DFT results

Q: What does r2SCAN+rVV10 give for C8H3B2Br4MnO3 in P-1?
A: The hole mass (at 6° from a) is 27 m_e and the hole mass (at 11° from the normal to the ac plane) is 44 m_e.